First-principles data

* missing O atom near the interface of SiO2 with 4H-SiC(1-100), 5.5 Å from interface 1 in a-SiO2, coordinated by 2 Si: HISS (remark: one site in one model; shallow levels aren't counted) equilibrium charge state for E_F = E_VBM of 4H-SiC 2 e, q at E_F = E_CBM (4H-SiC) 0.00 e
* Ti-doped 3C-SiC (F-43m) with 6.25% of the C sites substituted (3.0×10²¹ cm⁻³), neutral dopant in a 3m configuration, repeated periodically, cell clamped at the dopant-free r2SCAN lattice, SO coupling ignored: HSE06 on r2SCAN geometries (remark: not checked against measurements; the valence band edge is ill-defined) calculated mean energy of the second-lowest Ti d level in the gap (above the valence band edge) 1.95 eV, calculated bottom of the second-lowest Ti d level in the gap (above the valence band edge) 1.86 eV, calculated top of the second-lowest Ti d level in the gap (above the valence band edge) 2.06 eV, filling of the second-lowest Ti d level in the gap 100 %, share on Ti of the second-lowest Ti d level in the gap 47 %
* OH-terminated α-Al2O3(0001) with 15.3 bridging OH nm⁻², band of the rock of CH3 bonded to Si (mixed with the bend of OH bonded to two Al; the highest in wavenumber of 3 such; 3 modes per cell) at the reacting site before the step O-SiMe3* + ZnEt2 → O-ZnEt* + SiMe3Et (earlier: SiMe3(NMe2) binds at O-H and loses NMe2 as HNMe2), supercell cross-section 1.4 nm²: rev-vdW-DF2 (remark: such values missed their lab check in r2SCAN+rVV10) intensity-weighted band center in the harmonic approximation 812 cm⁻¹
* amorphous oxide of In and Zn in the atomic ratio 1:1, O atom (bonded to 2 In and 2 Zn at 1.99 to 2.20 Å), defect-free, melt-quenched sample 5: HSE06 on r2SCAN geometries (remark: such values missed their lab check; a learned potential made the glass) NQCC C_Q for ¹⁷O -3.58 MHz
* GaP in F-43m, #216, non-dissociated screw dislocation, Burgers vector b = 1/2⟨110⟩, ξ = ⟨110⟩, lowest-energy core configuration among those tried, dipole supercell, d_core–core = 19 Å: dielectric-dependent r2SCAN hybrid on r2SCAN geometries (remark: not checked against measurements; a split core, whose energy depends on the cell; the lowest core is split in two, so its energy depends on the cell) dislocation line energy (core + elastic) 0.897 eV/Å
* ZnInGaO4 in R3m, #160, Sr_In, ordered host, defect charge -1, defect density 1E20/cm³, carrier scattering of phonons omitted, direction-averaged: HSE06 (partly with r2SCAN force constants) + T-matrix and Boltzmann transport (remark: the same calculation in r2SCAN missed its lab check on dopants that give free carriers; the defect's scattering is probably a little low; the real, disordered material conducts heat much less well) κ_lat at 300 K with the defect modeled as a pure force-constant perturbation 22.3 W/mK
* cleavage of CH3CH(CH3)NCCH3* into CH3CH(CH3)NCCH2* and H* on Al/Cu-terminated η2-CuAl(001) (setting with b shortest and a longest): RPBE//rev-vdW-DF2 (remark: not checked against measurements) ΔE_rxn (species adsorbed separately) 0.33 eV
* rutile TiO2, Hg_Ti, total spin moment of 1 μB in the +1 charge state and 0 μB in the 0 charge state: r2SCAN meta-GGA (remark: one charge is never the lowest (negative U); depends on the cell's size; the host also self-traps holes; from an extrapolated curve; such barriers missed their lab check, and real ones can be far lower) Marcus-theory energy barrier to hole capture, initial charge 0 0.05 eV
* hydrogenated amorphous silicon, with 10% H (modelled as H12Si108), reaction Si-Si + HCl → Si-Cl + H-Si of one molecule with one Si-Si bond, at one 2.33 Å bond picked for a low transition state, with the attacked Si bonded to 4 Si, and the leaving Si to 4 Si at angles of 89°, 111° and 134° to the bond: PBE0-D3(BJ) on r2SCAN+rVV10 geometries (remark: not checked against measurements; a learned potential made the glass; some cells of the glass have a lower form) energy of the pre-reaction complex relative to the gas-phase molecule and the bare glass -0.43 eV
* La-doped polar orthorhombic HfO2 (Pca2₁) with La on 12.5% of cation sites and charge-compensating vacancies on 3.12% of O sites, lattice-matched to the polar phase's (001) plane under +2% biaxial strain, own minimum-energy orientation, cation disorder from a single Hf28La4O62 SQS: r2SCAN meta-GGA (remark: not checked against measurements; the polar phase is strongly distorted) energy relative to the polar o-phase (Pca2_1) film -13.5 meV per formula unit
* Si–Si bond cleavage in the SiGe cluster model SiF3-Si(SiH3)2GeH3 by HF2⁻ in aqueous solution, 3 extra explicit H2O, [etchant] = 1 M, associative pathway: ωB97M-V/C-PCM//B3LYP-D4 (remark: this method missed its lab check) free energy of the pre-reaction complex with respect to the isolated reactants at 25 °C 21.6 kJ/mol, G_rel of the 1st intermediate (adduct, T = 25 °C, referenced to separated reactants) -12.5 kJ/mol, G(TS2) − G(separated reactants) for the Si–F bond-forming and H-transfer step at 25 °C 6.0 kJ/mol, relative free energy at 25 °C of the adduct formed as the second intermediate, with the sum of the isolated reactants set to zero -2.6 kJ/mol, free energy of the third TS referenced to infinitely separated reactants (Si–Si breaks) at 25 °C 27.7 kJ/mol, free energy of the third intermediate, with the bond cleaved and a new group attached to the centre, with respect to the isolated reactants at 25 °C -1.9 kJ/mol
* β-Si3N4(0001) surface with 6.0 NH2/nm² and 6.0 NH/nm², reaction Fe(CO)5 → Fe(CO)4* + CO (neutral ligand's displacement), periodic surface cell, 1.50 nm²: ωB97M-V//r2SCAN+rVV10 (remark: not checked against measurements) transition-state energy relative to the adsorbed state 1.65 eV, E_TS − E(separated reactants) 1.19 eV, reverse barrier from the adsorbed products 0.85 eV, overall energy barrier including desorption (largest rise from any state to a later one) 1.65 eV
* monoclinic Ga2O3, Mg_Ga–N_O pair, charge +3, at a 6-fold site of Ga and a 3-fold site of O, C1 symmetry, local vibrational mode: the highest of 2: RPBE at r2SCAN's lattice (remark: its lab check passed, but had no case like this) harmonic vibrational frequency 1070 cm⁻¹
* phosphosilicate glass with one P to eight Si (modelled as Si32P4O74), reaction Si-O + H2S → Si-SH + H-O of one molecule with one Si-O bond, at one 1.63 Å bond picked for a low transition state, with the attacked Si bonded to 4 O, and the leaving O to 2 Si at an angle of 127° to the bond: transition-state theory on r2SCAN+rVV10 (remark: not checked against measurements; the glass is a bond-switching model; may be several orders of magnitude too high; no tunnelling or back reaction) log₁₀ k (k in s⁻¹, from the reactant complex, 25 °C) -9.8, decadic logarithm of the rate in s⁻¹, normalised per bond, with the dissolved molecules in equilibrium with 1 bar of gas at 25 °C -12.4
* amorphous oxide of Ga and Zn in the atomic ratio 1:1, Ga atom (bonded to 4 O; 2.30 Å from the defect) at interstitial H (charge +1; as a hydroxyl; nearest metals Ga at 2.3 Å, Zn at 2.4 Å, Zn at 2.5 Å, Ga at 2.7 Å and Ga at 2.8 Å): LAK on r2SCAN geometries (remark: such values missed their lab check; a learned potential made the glass; the sign means little, as η is near 1) ⁷¹Ga NMR quadrupolar coupling parameter C_Q 13.0 MHz
* amorphous Al2O3 film on amorphous SiO2, Al atom (bonded to 5 O at 1.81 to 2.01 Å; 4.0 Å from the defect's centre; at the interface) at an O vacancy with added 2 H (charge +4; 1.4 Å into the amorphous Al2O3 from the interface) in a stack: r2SCAN ΔSCF on HSE06 geometries (remark: atoms' shifts narrowly missed their lab check; one small model of the interface; includes a wider rearrangement of the stack; an unsure alignment; the passivant doesn't stay bonded at the defect; the frozen core made Al's shifts 12% off in test molecules) E_B(Al 2p, with defect) − E_B(Al 2p, same atom without defect) 3.19 eV
* Ta2C in P-3m1, #164, sodium diffusion by exchange with a vacancy, replacing tantalum, with a tantalum-site vacancy as its partner: optB86b-vdW on r2SCAN geometries (remark: the same calculation in r2SCAN missed its lab check) activation energy of diffusion at a fixed vacancy concentration 2.56 eV
* amorphous In-Ga-Zn-O (In:Ga:Zn = 1:4:1), O atom (bonded to 2 In, 1 Ga and 1 Zn; 3.21 Å from the defect) at interstitial H (charge -1; as H on metal; nearest metals In at 1.9 Å, Ga at 1.9 Å, Zn at 2.6 Å, Ga at 2.8 Å and Zn at 3.1 Å): HSE06 on r2SCAN geometries (remark: such values missed their lab check; a learned potential made the glass; usually not the lowest form at this charge; includes a lasting rearrangement of the glass) NQCC C_Q for ¹⁷O -2.43 MHz
* gaseous NiCl2(SMe2), name: dichloro(dimethyl sulfide)nickel: binary-encounter-Bethe (BEB) theory on G0W0 levels//ωB97X-D3(BJ) (remark: not checked against measurements) maximum of the total ionization cross section σ_ion(E) for electron collisions 19.1 Å², electron kinetic energy at the ionisation cross-section peak (E_peak) 78 eV
* NbAl3 in I4/mmm, #139, zirconium diffusion by exchange with a vacancy, substitutional on the Al site, paired with an Al vacancy, chemical potentials limited by the elemental phases or spontaneous vacancy formation, competing compounds neglected: r2SCAN meta-GGA (remark: this method missed its lab check; diffusion in real samples may be far faster) Nb-rich activation energy for diffusion via equilibrium vacancies 3.08 eV, Al-rich activation energy for diffusion via equilibrium vacancies 3.72 eV
* hexagonal La2O3, C_O, total magnetic moment 0 μB for q = +4 and 1 μB for q = +3, metastable configuration at q = +4: r2SCAN + one-dimensional multiphonon theory with HSE06 coupling (remark: one charge is never the lowest (negative U); the host also self-traps holes; the repulsion is overstated; such values missed their lab check badly, and real capture can be far faster) direct non-radiative multiphonon capture cross-section for holes at 300 K, defect initially in charge state +3 8.4e-21 cm²
* OH/H-terminated Ge(100)-(2×1), one of each per dimer, with all OH groups on the same side of the dimer row, reaction O-H* + AlMe2(OiPr) → O-AlMe(OiPr)* + CH4 (first ligand exchange), periodic surface cell, 1.28 nm²: HSE06-D3(BJ)//r2SCAN+rVV10 (remark: not checked against measurements) E_ads before reaction (negative = bound) -1.94 eV, reaction energy with both reactants and products at infinite separation -2.07 eV, reaction energy from separated reactants to separated products, best site found -2.65 eV, energy of the adsorbed products relative to the separated reactants, before desorption -2.25 eV, ΔE_des of the gaseous product 0.19 eV
* amorphous In-Zn oxide (In:Zn = 1:2), 13 O atoms (those within 4 Å of the defect) at an O vacancy (charge 0; the missing O was bonded to 5 Zn; nearest metals Zn at 1.7 Å, Zn at 1.8 Å, Zn at 2.0 Å, Zn at 2.1 Å and Zn at 2.5 Å): r2SCAN meta-GGA (remark: not checked against measurements; a learned potential made the glass; it may ionize in a larger cell) average initial-state O 1s core-level binding energy shift relative to the same atoms in the defect-free structure -0.05 eV
* monoclinic ZrO2, Al_Zr–Ge_Zr pair, lowest-energy configuration for each charge state: r2SCAN meta-GGA (remark: not checked against measurements) relaxation volume of the defect with charge -1, electron chemical potential at the VBM -3.3 Å3, defect relaxation volume in charge state -1 at E_F = E_CBM -3.4 Å3, sensitivity of the defect formation energy to biaxial tensile strain in the (001) plane, charge state -1, electron chemical potential at the VBM 290 meV/%, formation energy change per unit tensile strain under [100] uniaxial stress, q = -1, E_F at the valence band maximum 0 meV/%
* MoN in Pnma, #62, one He atom captured by the N monovacancy, He neighbors: 4 Mo + 3 N, incl. vacancy formation energy, μ(He) from He(g), μ(N) from elemental N: r2SCAN+rVV10 on rescaled r2SCAN geometries (remark: not checked against measurements; the defect's cell may have distorted, which slightly raises its energy) energy of solution ΔE_sol (ZPE not included) 5.83 eV, dissolution energy with r2SCAN zero-point correction 5.93 eV
* InAs in F-43m, #216, [110] compression with full transverse and shear relaxation: r2SCAN meta-GGA (remark: past the first instability in r2SCAN) lowest vibrational frequency of a small supercell strained 14% in compression (rigid translations removed, imaginary shown as negative) 0.69 THz, lowest vibrational frequency of a small supercell strained 16% in compression (rigid translations removed, imaginary shown as negative) -0.36 THz, lowest vibrational frequency of a small supercell strained 18% in compression (rigid translations removed, imaginary shown as negative) -0.79 THz
* MgZnO2 (Pmc21) with In on 12.5% of the Mg sites (2.6×10²¹ cm⁻³), ordered alloy, periodic array of neutral dopants, at the undoped r2SCAN lattice, no spin-orbit coupling: LAK on r2SCAN geometries (remark: not checked against measurements) Fermi velocity relative to that of the undoped band, corrected for supercell zone folding 0.90, Bloch spectral weight of the unfolded band at the Fermi level E_F 70 %, In contribution to the band at the Fermi level 26 %, pre-doping band weight on the replaced atom at E_F 1.1 %
* Si-O hydrolysis of SiF3-OTi(OH)3 (Ti silicate cluster) aided by H3PO4(aq), 3 extra explicit H2O, [etchant] = 1 M, associative pathway: PBE0-D3(BJ)/SMD//B3LYP-D4 (remark: this method missed its lab check; includes the metal's uptake of water; the metal may hold too few waters; forms with a further bridge, which can be much lower, were left out) relative Gibbs energy of intermediate 3 (adduct, 25 °C, separated reactants = 0) 18.5 kJ/mol, relative Gibbs free energy of transition state 4 at 25 °C (Si–O bond cleavage and H transfer, separated reactants = 0) 52.0 kJ/mol, Gibbs free energy of the product complex relative to the separated reactants at 25 °C 19.4 kJ/mol
* amorphous SiO2 slab bearing 4.1 OH per square nanometer of surface, band of the O-H stretch of OH bonded to Si (one mode per cell) at the reacting site before the step (O)2Hf(NEtMe)2* + H2O → (O)2Hf(NEtMe)(OH)* + HNEtMe (earlier: Hf(NEtMe)4 binds at O-H and loses NEtMe as HNEtMe, then the grafted group loses NEtMe as HNEtMe to another O-H), supercell cross-section 1.5 nm²: r2SCAN+rVV10 (remark: not checked against measurements; one small patch, and a learned potential made the glass) per-cell infrared absorption intensity for light polarized normal to the surface 33 km/mol
* CH3CH2CCHCCHCH(ads) → CHCHCCHC(ads) + C2H5(ads) on mixed-terminated (Co/Si) CoSi2(110): rev-vdW-DF2 (remark: not checked against measurements) ΔE_rxn (species adsorbed separately) 0.61 eV
* vitreous Zn2SiO4, reaction Zn-O + NH3 → Zn-NH2 + H-O of one molecule with one Zn-O bond, at one 3.35 Å bond picked for a low transition state, with the attacked Zn bonded to 3 O, and the leaving O to 1 Si and 2 Zn at angles of 65°, 113° and 139° to the bond, in the product: r2SCAN+rVV10 (remark: a learned potential made the glass; other bonds change too; the attacked bond doesn't fully break) partial charge of the attacked zinc from Bader analysis 1.28 e, q_Bader(leaving O) -1.49 e, QTAIM charge of the molecule's N atom -1.31 e, Bader charge q(H) of the transferred atom 0.69 e
* TiN in Fm-3m, cleavage through a sheet of Zr on Ti sites in the (100) plane, 2.79 Zr per nm² or 1 per 4 primitive cells of the plane, neutral cell, cut between atomic planes 2.12 Å apart, with Ti and N outermost on both sides: r2SCAN meta-GGA decohesion energy without relaxation at a separation of 0.25 Å beyond the equilibrium interplanar spacing 0.446 J/m2, decohesion energy without relaxation at a separation of 0.38 Å beyond the equilibrium interplanar spacing 0.824 J/m2, decohesion energy without relaxation at a separation of 0.45 Å beyond the equilibrium interplanar spacing 1.032 J/m2, decohesion energy without relaxation at a separation of 0.65 Å beyond the equilibrium interplanar spacing 1.586 J/m2, decohesion energy without relaxation at a separation of 0.9 Å beyond the equilibrium interplanar spacing 2.136 J/m2, decohesion energy without relaxation at a separation of 1.4 Å beyond the equilibrium interplanar spacing 2.751 J/m2